Computed values

r2SCAN predicts that La6Zn4AlSn [I4/mmm] has a computed band gap of 0.0 eV.
r2SCAN+rVV10 gives Sn4SiGe5 [Imm2] a volume of 27 Å³/atom.
HSE06 gives Ti4PAsBiSb [P2/m] (+1.5% (001) biaxial strain) a computed band gap of 0.0 eV.
LDA gives Sr2Pd2Au2SiGe3 [C2] a DOS near E_F (about ±0.4 eV) of 0.442 states/eV per atom and a ΔH_mix relative to SrPdAuSi2 (I-4m2) and SrPdAuGe2 (I-4m2) of -2.731 meV per atom.
r2SCAN+D3(BJ)-ATM gives GaAlS3 [Cc] an E_form of -1.1 eV/atom.
HSEsol predicts that TaAu [Cmmm] has a DOS near E_F (about ±0.4 eV) of 0.531 states/eV per atom.
PET-MAD-S 1.6+D3(BJ) (machine-learned potential) predicts that PtCl3I [C2/m] (-2.4% (001) biaxial strain) (remark: without LO-TO splitting) has a maximum zone-center phonon frequency (no LO-TO splitting) of 328 cm-1.
r2SCAN gives In3GaAlAs5 [Imm2] an effective mass of electrons of 0.04 m_e.
PBEsol gives Zr2NbC2N [I4/mmm] an E_form of -1.1 eV/atom.
RS-DDH predicts that ZrRhBi [F-43m] (+1% (001) biaxial strain) has a computed E_g (direct) of 1.312 eV.
MACE-MPA-0 (machine-learned potential) predicts that V2GaC [R3m] has a bulk modulus B of 163 GPa.
MS-PBEl gives Ir2InGa [P4/mmm] an E_form of -0.2 eV/atom.
rVV10 predicts that TiZrSnSe6 [R3] (remark: without LO-TO splitting) has a maximum zone-center phonon frequency (no LO-TO splitting) of 242 cm-1.
LDA gives In3Ga4P6As [R3m] (remark: doubtful: it includes the strain energy of another functional's geometry) an E_form of -0.3 eV/atom.
PBEsol predicts that LiScRhSb [F-43m] (remark: doubtful) has a low-frequency dielectric constant of 28.
SevenNet-0 (machine-learned potential) predicts that Cs2RbMg3H9 [R-3m] (-2% strain applied along the [11-20] axis) has a total energy per atom referenced to zero strain of 0.611 meV per atom and a uniaxial stress (tension positive) of -0.602 GPa.